First-principles data

Q: What does r2SCAN+rVV10 give for the reaction Al* + 3 F* + 2 HBr(g) → Al vacancy + AlFBr2(g) + 2 HF(g) at a top Al atom (originally bonded to 2 O and 2 F) on amorphous Al2O3 with 7.2 F/nm² (1.11 nm^2 surface supercell) (remark: this method missed its lab check on which materials etch; one patch of a glass that a learned potential made; the surface is metastable, as it has a lower form)?
A: The overall reaction energy per atom removed is 3.76 eV.

Q: What does RPBE give for oxygen interstitial at the 40.5° asymmetric Σ23 grain boundary (5 -14 3)/(-5 -13 6) in body-centered cubic molybdenum (rank 63 among 86 sites, lowest MLIP energy first, solute density 0.66 nm⁻²) (remark: not checked against measurements; it moved off that site as it relaxed)?
A: The segregation energy from its most stable site in bulk Mo (negative if bound) is -1.52 eV.

Task: estimate the RPBE result for a 2-atom Ir cluster on bare tetragonal W2N(001), of the β-Mo2N type (lowest form found, including any reaction with the surface) (remark: the same calculation in r2SCAN+rVV10 missed its lab check; it reacts with the surface, and a lower structure may well be missing; the surface is metastable, as it has a lower form).
Answer: binding energy per atom against isolated adatoms (positive if bound) -0.08 eV, energy per atom relative to the bulk metal 0.05 eV and binding energy per atom against free atoms (positive if bound) 6.48 eV

Task: estimate the transition-state theory on HSE06-D3(BJ)//r2SCAN+rVV10 result for the reaction N-H* + SiH(NMe2)3 → N-SiH(NMe2)2* + HNMe2 (SiH(NMe2)3 = tris(dimethylamino)silane) on amorphous Si3N4 with 4.3 NH2 and 4.3 NH per nm² (1.16 nm² cell, gas at 10 Pa) (remark: r2SCAN+rVV10 missed its lab check on sticking probabilities; its edge-sharing tetrahedra may be unusually reactive; one patch of a glass that a learned potential made; the adsorbed and transition states count from slightly different forms of the surface; the slab has a lower form).
Answer: log10 of the net rate per site in s⁻¹, ignoring competing reactions (150 °C) -7.4, log10 of the net rate per site in s⁻¹, ignoring competing reactions (250 °C) -6.5, log10 of the net rate per site in s⁻¹, ignoring competing reactions (350 °C) -5.9 and log10 of the net rate per site in s⁻¹, ignoring competing reactions (450 °C) -5.4

Task: estimate the RPBE result for the P-doped (11-21)[1-100] symmetric tilt grain boundary in hcp Ru (with 1.19 solute atoms per square nanometre) (remark: the same calculation in r2SCAN missed its lab check).
Answer: segregation energy from its most stable site in bulk Ru (negative if bound) (most stable site) -1.10 eV

Q: What does CCSD(T)//ωB97X-D3(BJ) give for electron-impact ion-pair formation from gas-phase RuCl2(OH) giving RuCl(OH)⁺ and Cl⁻ (remark: not checked against measurements; a ground state's spin is unsure)?
A: The thermochemical threshold energy at 0 K is 8.29 eV.

Q: What does r2SCAN on HSE06 geometries give for a P-site vacancy (VP) in GaP (charge +2, spin 1/2, about C3v symmetry, nucleus: Ga with 4 P at 2.35 to 2.40 Å, 3.66 Å from the atom with the most spin, mean of 6 alike) (remark: this charge is never the stable one)?
A: The net spin on the atom (in its Voronoi cell) is 0.006 electrons.

Q: What does ωB97M-V//ωB97X-D3(BJ) give for gaseous MnO (name: manganese monoxide) (remark: spin-contaminated)?
A: The vertical ionization energy is 8.66 eV.

Q: What does r2SCAN+rVV10 with HSE06 band edges + a hydrogenic model with r2SCAN's band mass give for F in an interstitial position (F_{i}) in tungstenite (S2W) (P6_3/mmc) (remark: a lower state may be missing)?
A: The transition level above valence band (0/-1) is 0.09 eV and the transition level below conduction band (0/-1) is 1.49 eV.

Q: What does r2SCAN-D4//ωB97X-D3(BJ) give for the gas-phase dissociative ionization e⁻ + Ta(NtBu)Br3 → Ta(NtBu)Br2 + Br⁺ + 2 e⁻ (remark: not checked against measurements)?
A: The thermochemical threshold energy at 0 K is 16.13 eV.

Q: What does rev-vdW-DF2 give for Br overlayer of adatoms on Al-terminated Al3Ti(110) (cell cross-section 1.4 nm^2) (remark: the surface itself rearranges)?
A: The work function (7.1 per nm²) is 5.16 eV and the mean Bader charge per adsorbate (7.1 per nm²) is -0.76 e.

Q: What does r2SCAN with HSE06 band edges give for Ru incorporated on the Al sublattice (RuAl) in CuAu-I AlAs2Ga (ordered alloy, under the most favorable growth conditions for the defect, Δμ_Ru = -0.6 eV and Δμ_Al = -0.88 eV relative to the elemental phases) (remark: the defect may not keep this charge in a larger cell; not checked against measurements)?
A: The formation energy with Fermi level at valence band top (charge -3) is 8.22 eV.

Q: What does HSE06 on r2SCAN geometries give for an In atom (bonded to 5 O at 2.09 to 2.26 Å) in a-In-Zn-O (cation ratio In:Zn = 5:1) (quenched sample no. 2, free of defects) (remark: such values missed their lab check, which had only other elements; a learned potential made the glass)?
A: The quadrupole coupling C_Q of ¹¹⁵In is 216 MHz.

Q: What does scalar-relativistic r2SCAN give for an isolated pair of neutral F and Tl atoms (lowest electronic state found, the interaction energy over the bare nuclei's repulsion) (remark: not checked against measurements)?
A: The screening function (0.25 Å apart) is 0.168, the screening function (0.3 Å apart) is 0.130, the screening function (0.35 Å apart) is 0.102, the screening function (0.4 Å apart) is 0.0818, the screening function (0.45 Å apart) is 0.0663 and the screening function (0.5 Å apart) is 0.0539.

Task: estimate the rev-vdW-DF2 result for the SiHCl3 adsorbate on Ni(111) (remark: this method missed its lab check on binding energies; some starts fell apart, so it may be short-lived).
Answer: harmonic free energy of adsorption at 10 Pa (200 °C) 0.76 eV, harmonic free energy of adsorption at 10 Pa (300 °C) 0.99 eV and harmonic free energy of adsorption at 10 Pa (400 °C) 1.22 eV

Task: estimate the HSE06 on r2SCAN+rVV10 geometries result for a (100) slab in vacuum with 6 cation layers cleaved from bulk rock-salt GaN (space group Fm-3m) (no adsorbates) (remark: not checked against measurements).
Answer: surface energy (mean of both faces) 1.02 J/m², energy relative to the bulk wurtzite (P63mc) phase 1157.1 meV per cation, energy of the crystal that it was cut from relative to the bulk wurtzite (P63mc) phase 967.8 meV per cation and magnitude of the difference between its faces' vacuum levels 0.00 eV